DFT results

Crystal, Symmetry, Theory, per-atom electron population of the occupied Ce(5d) states, Centroid of the occupied Ce 5d PDOS (EF = 0) [eV], per-atom electron population of the occupied Ce(4f) states, Centroid of the occupied Ce 4f PDOS (EF = 0) [eV], per-atom electron population of the occupied Ir(5d) states, Centroid of the occupied Ir 5d PDOS (EF = 0) [eV]
CeIrSi2, Cmcm, DFT-r2SCAN, 2.4, -2.71, 1.1, -0.48, 8.1, -3.37